The (110) face of orthorhombic BaScAuTe3 (barium scandium gold telluride) in Cmcm (film thickness 4.2 Å) was studied in HSEsol (remark: doubtful: the cells may differ in a second way, such as a distortion that only some of them made, so their differences needn't come from the stated change), where its computed energy gap equals 1.25 eV.

Within MVS, the neutral Ba self-interstitial (Ba_i) in trigonal BaOsTeO6 in P312 (supercell of 27 atoms) (remark: doubtful: the run may have ended in a false, metastable or unconverged electronic or spin state) is found to have a computed widest gap in the density of states around E_F of 0.472 eV and a computed HOMO-LUMO gap of 0.017 eV.